DFT results

r2SCAN+rVV10 predicts that the reaction BCl3(g) + H* → BCl2* + HCl(g) (exchange with a surface group; the two bonds swap partners) at a surface Si atom at a step's edge on H-covered Si(001)-2×1 with unrebonded SB steps (lateral cell area of 4.73 nm²) (remark: not checked against measurements) has an adsorption energy before reaction (negative if bound) of -0.29 eV, a reaction energy (from the separated reactants to the separated products) of 0.60 eV, a reaction energy (from the separated reactants to the adsorbed products, before desorption) of 0.41 eV and a desorption energy of the gaseous product of 0.19 eV.
RPBE//r2SCAN+rVV10 predicts that the etch step (*O)3SiH + H2O(g) → (*O)3Si(OH) + H2(g) (H2O replacing H) on α-cristobalite SiO2(101) with 4.9 Si-H per nm² (1.63 nm² slab model) (remark: not checked against measurements) has an adsorption energy before reaction (negative if bound) of 0.07 eV, a reaction energy (from the separated reactants to the separated products) of -0.78 eV, a reaction energy (from the separated reactants to the adsorbed products, before desorption) of -0.74 eV and a desorption energy of the gaseous product of -0.04 eV.